Computed values

At the r2SCAN's bands fitted to HSE06's (with spin-orbit coupling) level, KSnGeH (P3m1) (temperature: 300, bands: hse06, carriers: electrons, doping: 19) shows a band gap of the bands used, in HSE06 with spin-orbit coupling of 0.85 eV.
At the r2SCAN's bands fitted to HSE06's (with spin-orbit coupling) level, LiScTe₂ (R3̄m) (temperature: 600, bands: hse06, carriers: electrons, doping: 19) shows a band gap of the bands used, in HSE06 with spin-orbit coupling of 0.87 eV.
At the r2SCAN's bands fitted to HSE06's (with spin-orbit coupling) level, Bi₂GeTe₄ (R3̄m) (temperature: 600, bands: hse06, carriers: holes, doping: 19) shows a band gap of the bands used, in HSE06 with spin-orbit coupling of 0.07 eV.
At the r2SCAN's bands fitted to HSE06's (with spin-orbit coupling) level, Ba₂Mg₂GeN₄ (Ibam) (temperature: 300, bands: hse06, carriers: electrons, doping: 19) shows a band gap of the bands used, in HSE06 with spin-orbit coupling of 2.91 eV.